Calculated properties

1. (-111)-oriented monoclinic HfO2 after surface hydroxylation (2.3 × 10¹⁴ terminal and 2.3 × 10¹⁴ bridging OH groups/cm²), Hf atom (in C4H11HfN2; bonded to 2 N and C, and to 2 O of the surface) of the adsorbed product of the step O-Hf(NMe2)3* → O-Hf(NMe2)(NMeCH2)* + HNMe2 (earlier: Hf(NMe2)4 binds at O-H and loses NMe2 as HNMe2), areal coverage of 0.76 per square nanometer: HSE06 ΔSCF on r2SCAN+rVV10 geometries (remark: its lab check passed, but had no case like this; the product may have lower forms; less sure for a transition metal in a compound) Hf 4f7/2 core-level shift with respect to the substrate line -0.90 eV